DFT results

| formula | system | method | remark | d(C–H) [Å] | C–C bond length [Å] | z coordinate relative to the highest non-hydrogen atom of the slab without adsorbate [Å] |
|---|---|---|---|---|---|---|
| SiO$_{2}$(101) (α-cristobalite, OSiMe3: 2.4 nm⁻², OH: 2.4 nm⁻²) | C atom (bonded to 3 H and C; one of 2 alike) of intact adsorbed AlMe2(OiPr), adsorbed at an areal density of 0.61/nm² | r2SCAN+rVV10 | one of several forms of this termination | 1.09 | 1.52 | 1.3 |